First-principles data

r²SCAN predicts that C on Si's site in diamond cubic Si (Fd-3m) (charge 0, Td symmetry, local vibrational mode: the only one, 3-fold degenerate) has a kinetic energy distribution (KED) fraction for the C atom in the defect of 0.80, a fraction of the mode's kinetic energy on a Si atom 2.02 Å from the defect's C atom (largest fraction among 4 such atoms) of 0.04, a fraction of the mode's kinetic energy on a Si atom 2.02 Å from the defect's C atom (2nd largest fraction among 4 such atoms) of 0.04, a mode KE fraction on one Si at 2.02 Å from defect C (3rd highest of 4 values) of 0.04 and a squared amplitude of the normalized mass-weighted eigenvector on a Si atom 2.02 Å from the defect C, 4th largest of 4 such values of 0.04.

HSE06 gives interstitial H near the interface of Al2O3 on As-terminated In0.5Ga0.5As(001) (5.0 Å into the amorphous Al2O3 from interface 1, the upper As-terminated (001) face of In0.5Ga0.5As against Al2O3, bonded to 1 O at charge +1, bonded to 2 Al at charge -1) (remark: one site in one model) a total spin magnetization in charge state +1 of 0.00 μB, a nearest-neighbor distance of the H atom, to O, charge state +1 of 0.963 Å and an atomic charge of H in the intrinsic atomic orbital basis, charge state +1 of 0.39 e.

optB88-vdW//rev-vdW-DF2 predicts that the reaction TaF5* + Al* → TaF4* + AlF* on Al-terminated Al3Ta(110) (remark: this method puts whole depositions too far uphill) has a reaction energy E_rxn, non-interacting separate adsorbates of 0.12 eV.

harmonic transition-state theory on optB88-vdW//rev-vdW-DF2 predicts that the reaction CH3CHCH* → CH3CCH* + H* on Ni-terminated δ-Ni2Si(100) (axes b < a < c) (remark: the same calculation in rev-vdW-DF2 missed its lab check on barriers) has a log10 k_f(200 °C) in s⁻¹ of 2.1, a log10 k_f(300 °C) in s⁻¹ of 4.0, a log10 k_f(400 °C) in s⁻¹ of 5.3 and a log10 k_b (s⁻¹ per site, unit coverages) at 300 °C of 6.8.

PBEsol on HSE06 geometries gives substitutional Cu on the Zr site in monoclinic zirconium oxide (charge +1, spin 1, about C1 symmetry, nucleus: O with 3 Zr at 2.04 to 2.19 Å, 2.85 Å from the atom with the most spin) (remark: a lower, rearranged state exists) an a_iso(¹⁷O) of -1.01 MHz, a uniaxial hyperfine constant b of the oxygen-17 nucleus (A∥ = a + 2b) of -3.58 MHz, a C_Q(¹⁷O) of 1.24 MHz and a net spin within the atom's Voronoi cell of 0.045 electrons.

HSE06-D3(BJ)//r2SCAN+rVV10 predicts that the etch step (*Ge)GeCl3 + Cl(g) → *Ge• + GeCl4(g) (Cl• breaking the last Ge-Ge back bond; once the site has reacted with 2 Cl2) on Ge(100)-(2×1), with one Cl on each dimer atom (1.28 nm² cell) (remark: this method missed its lab check on barriers; includes the strain of a crowded layer; semilocal DFT tends to lower or remove radicals' barriers; without the halogen atom's spin-orbit coupling) has a transition-state energy relative to the separated reactants of 0.16 eV.

r²SCAN predicts that the Σ5 (210)[001] symmetric tilt grain boundary in bcc W (remark: not checked against measurements) has a work of separation into two free surfaces of 5.21 J/m2.

r²SCAN predicts that an O atom (bonded to 1 Ga and 3 Zn; 3.10 Å from the defect) at an O vacancy (charge +2; the missing O was bonded to 1 In, 1 Ga and 1 Zn; nearest metals Zn at 2.4 Å, In at 2.5 Å, Ga at 2.7 Å, Zn at 3.0 Å and In at 3.2 Å) in low-density amorphous InGaZnO4 (5.53 g/cm³) (remark: not checked against measurements; a learned potential made the glass; without the cell's charged background, about 0.2 eV higher per unit of positive charge; with the core hole its sign may differ) has an O 1s binding energy shift in the initial-state approximation, relative to the O mean in the pristine film of 0.84 eV and an O 1s BE shift (initial state only, same atom, defective minus pristine) of 0.27 eV.